First-principles data

Zn2TeO5 in C2/c / r2SCAN / volume 11.2 Å³/atom
monoclinic LiGe$_{3}$AsTe$_{5}$ in Cm / r²SCAN+rVV10 / volume 26.4 Å³/atom
triclinic Ca$_{16}$LaZr$_{15}$O$_{48}$ in P$\bar{1}$ / r²SCAN0 / volume 12.9 Å³/atom
tetragonal NaIrGe in P4/nmm / r2SCAN / volume 19.5 Å³/atom